When monoclinic TaNbO₅ in P2/m (+2.25% shear deformation between [001] and [010]) is calculated with r²SCAN, the directionally averaged hole effective mass (harmonic mean) is 1.727 m_0, the total energy per atom referenced to zero strain is 0.695 meV atom⁻¹ and the stress in shear is 1.059 GPa.

When tetragonal Na₂SbNbO₆ in P4/mmm is calculated with SCAN, the directionally averaged hole effective mass (harmonic mean) is 1.562 m_0.

We ran r²SCAN+rVV10 on B-Ta₂O₅ in C2/c (pressure: 2 GPa) and found that its directionally averaged hole effective mass (harmonic mean) is 4.252 m_0.

When La5LuO9 in Cm is calculated with r²SCAN (remark: doubtful), the directionally averaged hole effective mass (harmonic mean) is 2.909 m_0.

When Sc4In2GaAlN8 in Cm is calculated with GGA-PBEsol (remark: doubtful), the directionally averaged hole effective mass (harmonic mean) is 0.484 m_0.

When AgCuO in Cmcm (+3% biaxial strain in the (100) plane, other dimensions held) is calculated with GGA-PBEsol, the directionally averaged hole effective mass (harmonic mean) is 0.944 m_0, the total energy per atom referenced to zero strain is 9.042 meV atom⁻¹ and the average of the two in-plane principal stresses (tension taken as positive) is 3.520 GPa.

We ran GGA-PBE on tetragonal ordered Hf₀.₇₅Zr₀.₂₅O₂ in P-4m2 (remark: doubtful) and found that its directionally averaged hole effective mass (harmonic mean) is 1.258 m_0.

We ran GGA-PBE on Tl2TeCl6 in Fm-3m (-1% uniaxial strain along [001]) and found that its directionally averaged hole effective mass (harmonic mean) is 3.647 m_0.

When trigonal YGaN₂ in P3m1 is calculated with GGA-PBEsol, the directionally averaged hole effective mass (harmonic mean) is 0.464 m_0.

When orthorhombic Cu₃TaAs₂I₂ in Cmm2 (ε_biax = -0.75% in the (010) plane) is calculated with r²SCAN, the directionally averaged hole effective mass (harmonic mean) is 0.435 m_0.

When orthorhombic In₄SnSiO₁₀ in Amm2 is calculated with GGA-PBEsol (remark: doubtful), the directionally averaged hole effective mass (harmonic mean) is 2.791 m_0.

We ran GGA-PBE on cubic KYHf₂O₆ in Fm-3m (remark: doubtful) and found that its directionally averaged hole effective mass (harmonic mean) is 1.327 m_0.

We ran GGA-PBEsol on cubic CsAlO₂ in Fd-3m (remark: doubtful) and found that its directionally averaged hole effective mass (harmonic mean) is 1.660 m_0.

We ran GGA-PBEsol on Cs2AgSbCl6 double perovskite in Fm-3m (+1% biaxial strain in the (110) plane) and found that its directionally averaged hole effective mass (harmonic mean) is 0.365 m_0, its total energy per atom referenced to zero strain is 0.675 meV atom⁻¹ and its average of the two in-plane principal stresses (tension taken as positive) is 0.408 GPa.

We ran MS2 on rhombohedral Sc₂InGaO₆ in R3 and found that its directionally averaged hole effective mass (harmonic mean) is 2.043 m_0.

We ran WC on rhombohedral NaLiTa₂O₆ in R3 (remark: doubtful) and found that its directionally averaged hole effective mass (harmonic mean) is 2.165 m_0.

When orthorhombic Sc₂AlN₃ in Imm2 is calculated with LAK, the directionally averaged hole effective mass (harmonic mean) is 2.093 m_0.

When Hf3Ge3N8 in Imm2 is calculated with GGA-PBE (remark: doubtful), the directionally averaged hole effective mass (harmonic mean) is 0.835 m_0.

When orthorhombic Sn₂SiGeO₈ in Pmmm is calculated with GGA-PBEsol, the directionally averaged hole effective mass (harmonic mean) is 1.669 m_0.

We ran LDA on B2Te5 in I4/m and found that its directionally averaged hole effective mass (harmonic mean) is 0.294 m_0.

We ran PBE+D3(BJ) on rhombohedral MgZn₅O₆ in R3 and found that its directionally averaged hole effective mass (harmonic mean) is 0.594 m_0.

We ran LAK on tetragonal ZrMoO₅ in I4mm (remark: doubtful) and found that its directionally averaged hole effective mass (harmonic mean) is 1.587 m_0.

We ran LDA+SOC on hexagonal MoSeTe in P-6m2 (remark: doubtful) and found that its directionally averaged hole effective mass (harmonic mean) is 0.863 m_0.

When HfTiSiGeO8 in Imm2 is calculated with GGA-PBE, the directionally averaged hole effective mass (harmonic mean) is 1.700 m_0.